{"formula": "rhombohedral PtCo2Ir", "sg": "No. 166", "xc": "SOGGA", "net magnetization [μB per atom]": 1.03}
{"formula": "orthorhombic Sn2VHfO8", "sg": "No. 71", "xc": "PBEsol+SOC", "net magnetization [μB per atom]": 0.08}
{"formula": "tetragonal RuTaO4", "sg": "No. 109", "case": "(100) surface plane, t_film = 10.2 Å", "xc": "r²SCAN+rVV10", "net magnetization [μB per atom]": 0.17}
{"formula": "tetragonal Cu2GdGe2", "sg": "No. 139", "xc": "r²SCAN", "net magnetization [μB per atom]": 1.41}
{"formula": "hexagonal VSe2", "sg": "No. 187", "case": "atomically thin sheet, 4-layer stack", "xc": "r²SCAN+D3(BJ)", "net magnetization [μB per atom]": 0.33}
{"formula": "cubic Au4Co16TiSc3", "sg": "No. 215", "xc": "r²SCAN", "remark": "doubtful", "net magnetization [μB per atom]": 1.00}
{"formula": "tetragonal AlFe5Mn2", "sg": "No. 139", "case": "(100) surface plane, t_film = 3.9 Å", "xc": "GGA-PBEsol", "remark": "doubtful", "net magnetization [μB per atom]": 1.17}
{"formula": "rhombohedral CrNb2ZrC4", "sg": "No. 160", "case": "(11-20) surface plane, t_film = 7.9 Å", "xc": "GGA-PBEsol", "net magnetization [μB per atom]": 0.00}
{"formula": "tetragonal Ni5Co", "sg": "No. 123", "case": "(110) surface plane, t_film = 6.9 Å", "xc": "GGA-PBEsol", "net magnetization [μB per atom]": 0.82}
{"formula": "tetragonal NiPt2Fe", "sg": "No. 119", "case": "(100) surface plane, t_film = 7.4 Å", "xc": "r²SCAN+rVV10", "net magnetization [μB per atom]": 1.24}
{"formula": "orthorhombic Co5Ti", "sg": "No. 65", "case": "(100) surface plane, t_film = 3.5 Å", "xc": "r²SCAN", "remark": "doubtful", "net magnetization [μB per atom]": 1.22}
{"formula": "hexagonal CoCsF3", "sg": "No. 194", "xc": "r²SCAN", "net magnetization [μB per atom]": 0.60}
{"formula": "hexagonal Pt5Co", "sg": "No. 189", "case": "(10-10) surface plane, t_film = 4.1 Å", "xc": "HISS", "net magnetization [μB per atom]": 0.93}
{"formula": "monoclinic NiRb4O4", "sg": "No. 12", "case": "(010) surface plane, t_film = 12.7 Å", "xc": "r²SCAN+rVV10", "net magnetization [μB per atom]": 0.22}
{"formula": "triclinic Ni2CoB", "sg": "No. 1", "xc": "r²SCAN", "net magnetization [μB per atom]": 0.55}
{"formula": "orthorhombic MnLi2Br2Cl2", "sg": "No. 25", "xc": "DFT-LDA", "net magnetization [μB per atom]": 0.71}
{"formula": "tetragonal FeNi", "sg": "No. 141", "case": "(101) surface plane, t_film = 12.5 Å", "xc": "rev-vdW-DF2", "net magnetization [μB per atom]": 1.70}
{"formula": "cubic NpSe", "sg": "No. 225", "xc": "LDA+SOC", "net magnetization [μB per atom]": 1.54}
{"formula": "tetragonal InCo8", "sg": "No. 139", "xc": "HSE", "net magnetization [μB per atom]": 1.55}
{"formula": "orthorhombic Co3Fe2Mn", "sg": "No. 65", "case": "(100) surface plane, t_film = 8.3 Å", "xc": "HSE", "net magnetization [μB per atom]": 2.66}
{"formula": "EuC2", "sg": "I4/mmm", "case": "(100) surface, 7.6 Å film", "xc": "r²SCAN", "net magnetization [μB per atom]": 2.30}
{"formula": "InVO4", "case": "(001) film, about 7 Å thick, with Se for the outermost O", "xc": "DFT-LDA", "net magnetization [μB per atom]": 0.10}
{"formula": "hexagonal FeB4", "sg": "No. 194", "case": "(10-10) surface plane, t_film = 4.9 Å", "xc": "HSE", "net magnetization [μB per atom]": 0.52}
{"formula": "rhombohedral ZnNi2Co", "sg": "No. 166", "case": "(10-10) surface plane, t_film = 4.3 Å", "xc": "GGA-PBEsol", "net magnetization [μB per atom]": 0.68}
{"formula": "B1 TmSb", "case": "(001) surface plane, t_film = 12.2 Å", "xc": "WC", "net magnetization [μB per atom]": 0.78}
{"formula": "TiCu2", "sg": "P63/mmc", "case": "(10-10) surface, 8.3 Å film", "xc": "GGA-PBEsol", "net magnetization [μB per atom]": 0.37}
{"formula": "tetragonal Sn4IrCo3Mg4", "sg": "No. 121", "xc": "vdW-DF-cx+SOC", "net magnetization [μB per atom]": 0.04}
{"formula": "tetragonal FeSrCa2O6", "sg": "No. 87", "xc": "MS-PBEl", "remark": "doubtful", "net magnetization [μB per atom]": 0.40}
{"formula": "Ni5Cu", "sg": "P-6m2", "case": "(11-20) surface, 3.7 Å film", "xc": "HSE", "remark": "doubtful: the cells may be in different spin or electronic states, so their differences needn't come from the stated change", "net magnetization [μB per atom]": 0.78}
{"formula": "CoAu2AgIn", "sg": "P3m1", "case": "(11-20) surface, 8.7 Å film", "xc": "HISS", "net magnetization [μB per atom]": 0.41}
{"formula": "tetragonal Al4Co3Mn", "sg": "No. 123", "case": "(110) surface plane, t_film = 10.0 Å", "xc": "WC", "net magnetization [μB per atom]": 0.29}
{"formula": "monoclinic VHfO4", "sg": "No. 13", "xc": "LDA+SOC", "net magnetization [μB per atom]": 0.17}